| Crystal | Space group | System | Method | Remark | Result |
|---|---|---|---|---|---|
| 4H-SiC | - | interstitial C adjacent to vanadium at the Si position, 4H polytype, charge +1, spin 1, on the quasi-cubic site of Si, about C3v symmetry, nucleus: Si with 4 C at 1.85 to 1.90 Å, 3.21 Å from the atom with the most spin, mean of 6 alike | HSE06 | the ground state is unsure; the isotropic part lacks core polarization | isotropic HFCC of ²⁹Si -7.71 MHz; anisotropic HF interaction constant b for ²⁹Si (defined by A∥ = a + 2b) -0.44 MHz |
| monoclinic HfO$_{2}$ | P2$_{1}$/c | Nb$_{\mathrm{Hf}}$–F$_{\mathrm{O}}$ center, charge +1, spin 1/2, on the O site with 3 Hf at a mean 2.08 Å, about C1 symmetry, nucleus: O with 1 Nb at 2.14 Å and 3 Hf at 2.14 to 2.26 Å, 2.14 Å from the atom with the most spin | PBEsol on HSE06 geometries | - | ¹⁷O Fermi contact term 0.94 MHz; anisotropic ¹⁷O hyperfine coupling constant b (A∥ = a + 2b) -4.61 MHz; e²qQ/h for ¹⁷O -1.04 MHz; Voronoi spin population of the atom 0.038 electrons |